Calculated properties

r2SCAN meta-GGA predicts that tetragonal Rh$_{2}$LaSi$_{2}$C (I4/mmm, No. 139) has a ρ$_{calc}$ of 7.034 g/cm^3, a mean nearest-neighbor separation of 2.153 Å, a cell length a of 4.028 Å, a unit-cell parameter c of 12.01 Å and an average C-site bond length (2 nearest neighbors) of 1.787 Å.

CAM-B3LYP predicts that rhombohedral Zn$_{3}$Mg$_{2}$STe$_{4}$ (R3m, No. 160) (under biaxial strain of +1.5% in the (11$\bar{2}$0) plane, other dimensions fixed) has a calculated energy gap of 4.42 eV.

DD-r2SCANH gives RbK3Ge2As4 (Cm) (+2% uniaxial strain along [100]) a calculated energy gap of 1.98 eV.

DFT (PBEsol) gives Mg3Sc4Ru (P4/mmm) a ρ(300 K) of 33.1 micro-ohm cm.